Pt2SSe3, Sb substituting for Se (site 5 of 6) in a sheet, 8.33% Sb by DFT-r2SCAN → thickness between the outermost atoms 2.958 Å, ⟨d⟩ from the doped site to its 3 NNs 2.649 Å, relative variation of the area per atom 0.605 %
BiSbTe2Se, point defect Se_Sb^{×} (next to 1 Se and 5 Te) in a sheet, 20-atom cell by DFT-r2SCAN → thickness between the outermost atoms 7.633 Å, mean radial shift ⟨Δr⟩ of the defect's first neighbours (negative if inward) 0.098 Å, largest displacement of a host atom 0.751 Å
UB2O6, point defect V_O^{×} (next to 1 U) in a sheet, 27-atom cell by DFT-PBEsol → thickness between the outermost atoms 3.783 Å, mean radial shift ⟨Δr⟩ of the defect's first neighbours (negative if inward) 0.170 Å, largest displacement of a host atom 0.204 Å
AgBSe2, point defect V_Se^{×} (4-fold site) in a sheet, 32-atom cell by DFT-PBEsol → thickness between the outermost atoms 3.835 Å, mean radial shift ⟨Δr⟩ of the defect's first neighbours (negative if inward) -0.144 Å
ordered WSe0.5Te1.5, point defect V_W^{×} (next to 2 Se, 4 Te and 2 W) in a sheet, 36-atom cell by DFT-r2SCAN → thickness between the outermost atoms 3.955 Å, mean radial shift ⟨Δr⟩ of the defect's first neighbours (negative if inward) -0.002 Å, largest displacement of a host atom 0.401 Å
Ba2OHI, (100) film, about 12 Å thick (on the ordered crystal's own axes), with Sr for the outermost Ba by DFT-PBEsol → thickness between the outermost atoms 9.970 Å, distance from a substituent to the closest unsubstituted atom of the slab 2.303 Å
HfSnPtSe6, neutral Se-on-Pt antisite in a sheet, 36-atom cell by DFT-HSE06 → thickness between the outermost atoms 3.104 Å, mean radial shift ⟨Δr⟩ of the defect's first neighbours (negative if inward) 0.096 Å, largest displacement of a host atom 0.105 Å
In6TeS2Se3, point defect Cl_Se (site 1 of 3) in a sheet, 11.1% Cl by DFT-r2SCAN → thickness between the outermost atoms 5.637 Å, ⟨d⟩ from the doped site to its 3 NNs 2.719 Å, relative variation of the area per atom 0.905 %
HgTeCl, point defect V_Cl^{×} in a sheet, 36-atom cell by DFT-PBEsol → thickness between the outermost atoms 3.396 Å, mean radial shift ⟨Δr⟩ of the defect's first neighbours (negative if inward) 0.563 Å, largest displacement of a host atom 0.634 Å
GeTiTe3, neutral Te vacancy in a sheet, 30-atom cell by DFT-r2SCAN → thickness between the outermost atoms 3.780 Å, mean radial shift ⟨Δr⟩ of the defect's first neighbours (negative if inward) 0.066 Å, largest displacement of a host atom 0.688 Å
Hf2SnSe6, point defect V_Se^{×} in a sheet, 36-atom cell by DFT-HSE06 → thickness between the outermost atoms 3.474 Å, mean radial shift ⟨Δr⟩ of the defect's first neighbours (negative if inward) 0.258 Å, largest displacement of a host atom 0.549 Å
MgF2, (110)-oriented film, about 10 Å thick, with H for the outermost F by DFT-PBEsol → thickness between the outermost atoms 9.086 Å, distance from a substituent to the closest unsubstituted atom of the slab 1.885 Å
Pd2GeO6, point defect V_O^{×} (next to 2 Ge and 1 Pd) in a sheet, 27-atom cell by DFT-HSE06 → thickness between the outermost atoms 2.104 Å, mean radial shift ⟨Δr⟩ of the defect's first neighbours (negative if inward) 0.079 Å, largest displacement of a host atom 0.274 Å
NbWS3Se, point defect S_Se^{×} in a sheet, 36-atom cell by DFT-r2SCAN → thickness between the outermost atoms 3.253 Å, mean radial shift ⟨Δr⟩ of the defect's first neighbours (negative if inward) -0.014 Å, largest displacement of a host atom 0.064 Å
Pt2STe3, neutral S vacancy in a sheet, 36-atom cell by DFT-HSE06 → thickness between the outermost atoms 3.488 Å, mean radial shift ⟨Δr⟩ of the defect's first neighbours (negative if inward) 0.031 Å, largest displacement of a host atom 0.123 Å
CoCl3, point defect V_Co^{×} in a sheet, 32-atom cell by DFT-PBEsol → thickness between the outermost atoms 2.686 Å, mean radial shift ⟨Δr⟩ of the defect's first neighbours (negative if inward) 0.104 Å, largest displacement of a host atom 0.142 Å
Th2S2SeH2 (R-3m), 2D form, 3 layers by r2SCAN+D3(BJ) → thickness between the outermost atoms 27.73 Å, average interlayer spacing 10.23 Å
SnPtO4, point defect Ge_Sn in a sheet, 16.7% Ge by DFT-HSE06 → thickness between the outermost atoms 1.958 Å, ⟨d⟩ from the doped site to its 6 NNs 1.943 Å, relative variation of the area per atom -1.784 %
SnTiO3, point defect Sn_Ti^{×} in a sheet, 30-atom cell by DFT-PBEsol → thickness between the outermost atoms 4.428 Å, mean radial shift ⟨Δr⟩ of the defect's first neighbours (negative if inward) 0.097 Å, largest displacement of a host atom 0.098 Å
PtS2, point defect Fe_Pt in a sheet, 25% Fe by DFT-r2SCAN → thickness between the outermost atoms 2.522 Å, ⟨d⟩ from the doped site to its 6 NNs 2.313 Å, relative variation of the area per atom -2.622 %
Cu2MoCl6, neutral Cl vacancy in a sheet, 36-atom cell by DFT-r2SCAN → thickness between the outermost atoms 3.439 Å, mean radial shift ⟨Δr⟩ of the defect's first neighbours (negative if inward) 1.124 Å, largest displacement of a host atom 1.848 Å
AsP, point defect V_As^{×} in a sheet, 32-atom cell by DFT-r2SCAN → thickness between the outermost atoms 1.365 Å, mean radial shift ⟨Δr⟩ of the defect's first neighbours (negative if inward) -0.032 Å, largest displacement of a host atom 0.093 Å
Pt3Se4Te2, point defect V_Se^{×} (site 1 of 4) in a sheet, 27-atom cell by DFT-r2SCAN → thickness between the outermost atoms 2.910 Å, mean radial shift ⟨Δr⟩ of the defect's first neighbours (negative if inward) 0.051 Å, largest displacement of a host atom 0.115 Å
HfSn4S9Se, point defect Se_S^{×} (site 3 of 9) in a sheet, 30-atom cell by DFT-HSE06 → thickness between the outermost atoms 3.227 Å, mean radial shift ⟨Δr⟩ of the defect's first neighbours (negative if inward) 0.017 Å, largest displacement of a host atom 0.133 Å
ordered BiSbSe1.5Te1.5, point defect Sb_Te^{×} (6-fold site) in a sheet, 20-atom cell by DFT-HSE06 → thickness between the outermost atoms 7.568 Å, mean radial shift ⟨Δr⟩ of the defect's first neighbours (negative if inward) -0.056 Å, largest displacement of a host atom 0.137 Å
Sn3CuO4, point defect As_O (next to 1 Cu) in a sheet, 6.25% As by DFT-r2SCAN → thickness between the outermost atoms 2.655 Å, average nearest-neighbor distance at the doped site 2.284 Å, relative variation of the area per atom 2.255 %
InSe2, point defect V_Se^{×} (next to 3 In) in a sheet, 24-atom cell by DFT-r2SCAN → thickness between the outermost atoms 8.494 Å, mean radial shift ⟨Δr⟩ of the defect's first neighbours (negative if inward) 0.205 Å, largest displacement of a host atom 0.335 Å
C3N2H4I (C2/m), 2D form, 2 layers by HSE06+D3 → thickness between the outermost atoms 4.384 Å, average interlayer spacing 3.304 Å
AgHS (Aem2), 2D form, 1 layer by r2SCAN+D3(BJ) → thickness between the outermost atoms 4.386 Å, unit-cell parameter a 5.910 Å, cell length b 5.919 Å
CaHI, point defect Sr_Ca in a sheet, 12.5% Sr by DFT-HSE06 → thickness between the outermost atoms 5.677 Å, ⟨d⟩ from the doped site to its 4 NNs 2.482 Å, relative variation of the area per atom 1.651 %
Ag2MoBr6, neutral Ag vacancy in a sheet, 36-atom cell by DFT-r2SCAN → thickness between the outermost atoms 3.123 Å, mean radial shift ⟨Δr⟩ of the defect's first neighbours (negative if inward) -0.001 Å, largest displacement of a host atom 0.100 Å
H3OBr, point defect V_O^{×} in a sheet, 35-atom cell by DFT-HSE06 → thickness between the outermost atoms 1.033 Å, mean radial shift ⟨Δr⟩ of the defect's first neighbours (negative if inward) -0.236 Å, largest displacement of a host atom 0.574 Å